Calculated properties

Formula	Space group	Method	Theoretical least direct gap [eV]
Ac₂NiO₆Pd	R-3, rhombohedral	PBE+U	1.34
CdRhF6	R-3	r2SCAN	0.37